Computed values

Compound	Case	Method	Remark	Ir-C distance in the transition state (breaking bond) [Å]	Magnitude of the transition state's imaginary frequency (rigid slab) [cm-1]	Net Bader charge on the adsorbate in the transition state [e]	Zero-point correction to the forward barrier [eV]
reaction Ir(C2H4)(Cp)* → Ir(Cp)* + C2H4* on Al/Ir-terminated IrAl(110)	-	rev-vdW-DF2	-	2.86	298	-0.84	-0.03
reaction Ir(EtCp)(cod)* → Ir(EtCp)* + cod* on Ir(211)	cod: 1,5-cyclooctadiene	rev-vdW-DF2	the barrier may be far too high, as the path may not begin at the reactant's lowest pose; the saddle is mainly another motion than the bond's breaking	2.23	149	0.44	-0.01
the reaction Ir(EtCp)* → Ir* + (EtCp)* on Si-terminated IrSi(011) (axes b < a < c)	-	rev-vdW-DF2	DFT didn't follow the whole path	2.11	57	-0.88	-0.06